Calculated properties

With DFT-r2SCAN, we obtain for an O atom (bonded to 3 In; 2.93 Å from the defect) at interstitial H (charge -1; as H on metal; nearest metals In at 1.9 Å, Zn at 1.9 Å, Zn at 3.0 Å, In at 3.1 Å and In at 3.3 Å) in amorphous mixed oxide of indium, gallium and zinc in the atomic proportions 5:1:6 (remark: not checked against measurements; a learned potential made the glass; usually not the lowest form at this charge; without the cell's charged background, about 0.2 eV higher per unit of positive charge; with the core hole its sign may differ) an initial-state oxygen 1s core-electron binding energy minus its mean value in the film without defects of -0.15 eV and an initial-state oxygen 1s core-electron binding energy minus that of the same atom without the defect of -0.10 eV. With DFT-r2SCAN, we obtain for an O atom (bonded to 3 Ga; 2.27 Å from the defect) at interstitial H (charge -1; as H on metal; nearest metals Ga at 1.6 Å, Ga at 2.3 Å, Ga at 2.6 Å, Ga at 2.7 Å and Ga at 3.1 Å) in Ga2O3 with an amorphous structure (remark: not checked against measurements; a learned potential made the glass; usually not the lowest form at this charge; includes a lasting rearrangement of the glass; without the cell's charged background, about 0.2 eV higher per unit of positive charge; with the core hole its sign may differ) an initial-state oxygen 1s core-electron binding energy minus its mean value in the film without defects of -0.03 eV and an initial-state oxygen 1s core-electron binding energy minus that of the same atom without the defect of -0.28 eV.